First-principles data

At the DFT-HSE06 level, BiNi2GaO6 (bismuth nickel gallium oxide) in R3 shows an energy of formation of -1.3 eV per atom. At the r²SCAN+rVV10 level, Cs2GeS2Te in C2/m shows an energy of formation of -1.0 eV per atom. At the DFT-r2SCAN level, ScGe3Nb10S20 in C2/m shows an energy of formation of -1.2 eV per atom. According to DFT-r2SCAN, Ge3HSr5 in I4/mcm has an energy of formation of -0.7 eV per atom. According to DFT-r2SCAN, Ba3Ca3CuSb2 (barium calcium copper antimonide) in P-62m has an energy of formation of -0.7 eV per atom. At the r²SCAN+rVV10 level, AgAsSr2Te in P63/mmc shows an energy of formation of -1.4 eV per atom. According to r²SCAN+rVV10, intermetallic Rh2In3 in I4/mmm has an energy of formation of -0.3 eV per atom. At the r²SCAN+rVV10 level, intermetallic CdZn3 in P63/mmc shows an energy of formation of 0.1 eV per atom. At the DFT-r2SCAN level, Tb6InSi2 (terbium indium silicide) in Immm shows an energy of formation of -0.6 eV per atom. At the r²SCAN+rVV10 level, Mg3CH3Br5 in P31m shows an energy of formation of -1.1 eV per atom. According to DFT-r2SCAN, AlMg2O6Sb in R-3 has an energy of formation of -2.5 eV per atom. According to DFT-r2SCAN, CaHf2Ti2N5 (calcium hafnium titanium nitride) in C2/m has an energy of formation of -1.8 eV per atom.